First-principles data

With DFT (r2SCAN), we obtain for NiAs-type MnSe in P63/mmc, hexagonal an ab-plane effective electron mass of 0.65 m_e and an electron effective mass along [001] of 4.1 m_e. Calculations on In1 Mg1 Mn1 S4 in Imma, orthorhombic with hybrid DFT (HSE06) yield a theoretical bandgap Eg for a single spin orientation of 2.49 eV. Calculations on Ba2Pt6InGa in R-3m with DFT (r2SCAN) yield a mean Ba Bader volume of 27.4 Å^3, a mean Pt Bader volume of 24.1 Å^3, a mean In Bader volume of 19.0 Å^3 and a mean Ga Bader volume of 12.5 Å^3. Calculations on Ba1 Ga2 Ir3 in P6/mmm, hexagonal with DFT (r2SCAN) yield a reflectance at 450 nm of 51 %, a reflectance at 550 nm of 61 %, a reflectance at 633 nm of 66 % and a reflectance at 650 nm of 66 %. With DFT (r2SCAN), we obtain for LiAgAl in P3m1 a reflectance dip wavelength of 720 nm and a dip reflectance of 49 %. With DFT (r2SCAN), we obtain for Fe1 Ge2 Rh1 Y1 in I-4m2, tetragonal a mean Y Bader volume of 15.5 Å^3, a mean Fe Bader volume of 13.0 Å^3, a mean Rh Bader volume of 19.7 Å^3 and a mean Ge Bader volume of 18.9 Å^3. With DFT (r2SCAN), we obtain for Cu1 Ru4 Ta3 in Pmmm, orthorhombic a total DOS at the Fermi energy calculated with SOC of 0.27 per eV per atom and an E_coh with spin-orbit coupling of 6.72 eV/atom. With DFT (r2SCAN), we obtain for Co4Ni4Pt in I4/mmm an elastic constant C11 of 391 GPa, an elastic constant C12 of 100 GPa, an elastic constant C13 of 186 GPa, an elastic constant C33 of 307 GPa, an elastic constant C44 of 147 GPa and an elastic constant C66 of 57.6 GPa.